AmS2I2 (P-1) | r2SCAN+rVV10 | absolute local spin moment on Am including SOC: 5.55 Bohr magnetons | absolute local spin moment on S including SOC: 0.18 Bohr magnetons
TiU2Rb2S6 (C2/m) | r2SCAN+rVV10 | absolute local spin moment on U including SOC: 2.01 Bohr magnetons | absolute local spin moment on Ti including SOC: 0.96 Bohr magnetons | total spin mag. moment incl. SO coupling: 5.77 μB per formula unit
WNi2Se4 (I-42m) | r2SCAN+rVV10 | absolute local spin moment on Ni including SOC: 0.66 Bohr magnetons
MnTlIO6 (P312) | r2SCAN | absolute local spin moment on Mn including SOC: 2.48 Bohr magnetons